LiScBeP2 (P3m1) was studied in r²SCAN, where its cell volume per atom equals 15.3 Å3/atom.
MnZnSb (P21/m) was studied in r2SCAN+rVV10, where its cell volume per atom equals 18.5 Å3/atom.